Simulation summary

WC-type molybdenum monophosphide | r²SCAN | shear modulus of elasticity 146 GPa | E-modulus 362 GPa
Sr₃Zn₂Bi₄ (C2/m, no. 12) | r²SCAN | D_calc 7.10 g/cm³ | energy above the lowest-energy combination of other phases 22 meV/atom | atomization energy per atom 2.64 eV atom⁻¹ | total DOS at the Fermi energy 0.18 per eV per atom
ZnAl5O8 (F-43m), (111) surface | PBEsol | surface energy σ 0.2 J/m²
Ba₃MoN₄ (Pbca, no. 61) | HSE06 | formation energy from the elements -0.9 eV atom⁻¹